Ca2Ti2S3O3 (Fmm2) | PBEsol+U (remark: doubtful: it includes the strain energy of another functional's geometry) | mixing energy relative to CaTiO3 and CaTiS3 in the I4/mcm structure 53.31 meV/atom